{"formula": "tantalum metal", "sg": "Im-3m", "case": "interstitial nitrogen at a coherent (112) twin boundary, after shear displacement parallel to the boundary plane, starting from the ideal structure", "xc": "RPBE on r2SCAN geometries", "remark": "not checked against measurements; may be too low, as whole planes slid; may not be converged with the cell's size", "segregation energy (on the lowest site in the fault, negative if bound) [eV]": -0.524}
{"formula": "c-silicon", "case": "Fe_i-Zn_Si, charge -1, spin 3/2, about C3v symmetry, nucleus: Si with 3 Si at 2.34 to 2.37 Å, 1 Zn at 2.42 Å and 1 Fe at 2.65 Å, 2.65 Å from the atom with the most spin, mean of 3 alike", "xc": "PBEsol on HSE06 geometries", "net spin on the atom (in its Voronoi cell) [electrons]": 0.066}
{"formula": "InPt2Zr", "sg": "Fm-3m", "case": "r2SCAN-optimized geometry", "xc": "HSE06", "remark": "the lattice has imaginary phonons at 295 K in one or more functionals", "mean Fermi velocity [×10⁵ m/s]": 7.69}
{"formula": "Al(CH3)3Cl* dissociation into Al(CH3)2Cl* and CH3* on the Al/Ni-terminated NiAl(110) surface", "xc": "harmonic transition-state theory on r2SCAN+rVV10//rev-vdW-DF2", "remark": "the same calculation in rev-vdW-DF2 missed its lab check on barriers", "log10 of the forward rate constant in s⁻¹ (200 °C)": 10.0, "log10 of the forward rate constant in s⁻¹ (300 °C)": 10.6, "log10 of the forward rate constant in s⁻¹ (400 °C)": 11.1, "log10 of the backward rate constant in s⁻¹ (300 °C, per site at unit coverages)": 4.7}
{"formula": "a-Si2N2O with mixed termination (1.7 NH2 + 3.4 OH + 3.4 NH per nm²)", "case": "reaction O-[C3H9Si]* + HfCl4 → O-HfCl3* + [C3H9Si]Cl at a full inhibitor layer of (dimethylamino)trimethylsilane (bound by SiMe3(NMe2) + H* → SiC3H9* + C2H7N; 2.5 per nm²), less one molecule per cell,, A = 1.18 nm² per cell", "xc": "rev-vdW-DF2//r2SCAN+rVV10", "remark": "not checked against measurements; its edge-sharing tetrahedra may be unusually reactive; one patch of a glass that a learned potential made; the slab has a lower form", "transition-state energy (relative to the separated reactants) [eV]": 0.77, "activation barrier (from the adsorbed state) [eV]": 1.61, "reaction energy (from the separated reactants to the adsorbed products) [eV]": -0.58, "reaction energy (from the separated reactants to the separated products) [eV]": -0.21}
{"formula": "cleavage of bromine from surface-bound SiBrCl, with SiCl and Br both staying adsorbed, on tetragonal WSi2(112) terminated by silicon", "xc": "rev-vdW-DF2", "remark": "not checked against measurements", "reaction energy (each species adsorbed separately) [eV]": -0.27}
{"formula": "surface reaction ScCp2Cl(ads) + Al(CH3)2Cl(ads) → ScCp2(ads) + Al(CH3)2Cl2(ads) on Al/Sc-terminated Al3Sc(111)", "xc": "rev-vdW-DF2", "remark": "this method puts whole depositions too far uphill", "reaction energy (each species adsorbed separately) [eV]": 0.37}
{"formula": "O dangling bond (backed by one Hf) with added H near the interface of amorphous HfO2 on monolayer WSe2", "case": "1.3 Å into the a-HfO2 from interface 1", "xc": "HSE06+D3(BJ)", "remark": "one site in one model; shallow levels aren't counted; a lower structure may be missing", "stable charge across the gap of monolayer WSe2 [e]": 0.00}
{"formula": "SiH2(NMe2)2 adsorbed on TiN(111), with a full layer of NH in the places of the next N", "case": "coverage 1.08 per nm², intact", "xc": "vdW-DF2", "remark": "not checked against measurements; an idealized termination", "adsorption energy (negative if bound) [eV]": -0.50}
{"formula": "InAs (F-43m) with Te on 3.7% of the As sites (6.6×10²⁰ cm⁻³)", "case": "periodic array of neutral dopants, at the undoped r2SCAN+rVV10 lattice, no spin-orbit coupling", "xc": "TASK on r2SCAN geometries", "remark": "not checked against measurements; the sampled k-points may miss some valleys", "Fermi level above the conduction band edge [eV]": 1.264}
{"formula": "SiH2N(C(CH3)(NCH(CH3)2))(CH(CH3)2)* → iPr-amd* + SiH2* on the Co/Si-terminated CoSi2(110) surface", "case": "iPr-amd: N,N'-diisopropylacetamidinate", "xc": "harmonic transition-state theory on r2SCAN+rVV10//rev-vdW-DF2", "remark": "the same calculation in rev-vdW-DF2 missed its lab check on barriers; the barrier may be too low, as DFT didn't follow the whole path", "log10 of the forward rate constant in s⁻¹ (200 °C)": 7.0, "log10 of the forward rate constant in s⁻¹ (300 °C)": 8.1, "log10 of the forward rate constant in s⁻¹ (400 °C)": 8.8, "log10 of the backward rate constant in s⁻¹ (300 °C, per site at unit coverages)": 4.3}
{"formula": "Zn-Hf co-doped wurtzite AlN with 4.17% Zn and 4.17% Hf on the cation sites", "case": "zero stress, one Al44Zn2Hf2N48 special quasirandom structure (SQS)", "xc": "LDA", "static permittivity perpendicular to c (at fixed strain)": 8.44, "static permittivity along c (at fixed strain)": 10.25}
{"formula": "amorphous SiO2 with 4.1×10¹⁴ OH/cm²", "case": "reaction O-H* + AlMe2(OiPr) → O-AlMe2* + iPrOH (AlMe2(OiPr) = isopropoxodimethylaluminium) at a full inhibitor layer of bis(dimethylamino)dimethylsilane (bound by SiMe2(NMe2)2 + H* → SiC4H12N* + C2H7N; 2.1 per nm²), A = 1.45 nm² per cell", "xc": "r2SCAN+rVV10", "remark": "not checked against measurements; one patch of a glass that a learned potential made; the slab has a lower form; the top may be a constrained point on the way into the layer", "transition-state energy (relative to the separated reactants) [eV]": -0.77}
{"formula": "aqueous oxidation of the Si-Si bond of SiH2(OH)-SiH2PH2 (a cluster model of phosphorus-doped silicon) by HO2⁻", "case": "explicit solvation by 3 extra waters, 1 molar etchant, oxidation in more than one elementary step", "xc": "LC-ωPBE-D3(BJ)/SMD//B3LYP-D4", "remark": "this method missed its lab check", "Gibbs energy barrier at 25 °C (largest rise from the reactants or any minimum reached first) [kJ/mol]": 48.8, "log10 of the Eyring rate per bond in s⁻¹ (25 °C, 1 mol/L of etchant)": 4.2}
{"formula": "dissociative attachment process e + InCl2(OH2) → Cl⁻ + InCl(OH2) in the gas phase", "xc": "CCSD(T)//ωB97X-D3(BJ)", "remark": "not checked against measurements", "thermochemical threshold energy at 0 K [eV]": -1.49}
{"formula": "substitutional F at the O site in a-InGaZnO with In:Ga:Zn = 1:4:1", "case": "O site, d(Ga–O) = 1.82, 1.83 Å and d(Zn–O) = 2.02 Å in the defect-free cell", "xc": "HSE06", "remark": "a learned potential made the glass; not checked against measurements; one site in one model; the ion has left its site, so it's more like an interstitial near a neutral vacancy", "transition level below conduction band (+1/-1) [eV]": -0.18}